Calculated properties

Bi2KNaSn2 [No. 99]
functional: vdW-DF2
DOS near E_F (about ±0.2 eV): 0.515 states/eV per atom

NbW5V2 [I4/mmm]
functional: DFT (PBEsol)
DOS near E_F (about ±0.2 eV): 0.519 states/eV per atom
G_Hill: 114.1 GPa
Hill-averaged Young's modulus: 300.8 GPa
second-order elastic constant C11: 464.2 GPa
second-order elastic constant C12: 177.3 GPa
second-order elastic constant C13: 182.4 GPa

AgCo3NbNi [No. 160]
functional: DFT (PBEsol)
DOS near E_F (about ±0.2 eV): 1.068 states/eV per atom
spin polarisation in the vicinity of the Fermi level: -43.89 %
maximum spin magnetic moment on a single atom: 0.872 Bohr magnetons

GeTi3Zn2 [No. 123]
functional: PBEsol+SOC
DOS near E_F (about ±0.2 eV): 0.923 states/eV per atom
maximum spin magnetic moment on a single atom: 0.362 Bohr magnetons
maximum magnitude of the site-projected orbital moment: 0.006 Bohr magnetons

Ga3Nb [No. 139], uniaxial [001] strain of -0.8%
functional: DFT (PBEsol)
DOS near E_F (about ±0.2 eV): 0.156 states/eV per atom
Fermi-surface average of v_F: 3.495 10⁵ m/s
in-plane Drude plasma frequency: 2.306 eV
bulk resistivity × MFP, directional mean: 43.58 10⁻¹⁶ Ω m²
basal-plane ρλ: 47.83 10⁻¹⁶ Ω m²
ρλ figure of merit for c-axis transport: 36.99 10⁻¹⁶ Ω m²

YAu2Zn3 [P6/mmm]
functional: hybrid DFT (HSE06)
DOS near E_F (about ±0.2 eV): 0.299 states/eV per atom

AgInNi2Sb [No. 156]
functional: DFT (LDA)
DOS near E_F (about ±0.2 eV): 0.347 states/eV per atom

Al3Ir2NiTi3 [No. 189]
functional: hybrid DFT (HSE06)
DOS near E_F (about ±0.2 eV): 0.099 states/eV per atom
G_Hill: 105.4 GPa
Hill-averaged Young's modulus: 266.7 GPa
second-order elastic constant C11: 330.4 GPa
second-order elastic constant C12: 139.7 GPa
second-order elastic constant C13: 115.5 GPa